| crystal | space group | functional | remark | electronic dielectric constant | RI | birefringence | reflectivity below the band gap | electronic contribution to the polarizability [Å³ per formula unit] | highest infrared-active longitudinal optical mode frequency [cm^-1] |
|---|---|---|---|---|---|---|---|---|---|
| AsPO$_4$ | P2$_1$/m | r2SCAN and r2SCAN+rVV10 | has imaginary modes | 3.35 | 1.83 | 0.265 | 0.086 | 7.91 | 1230 |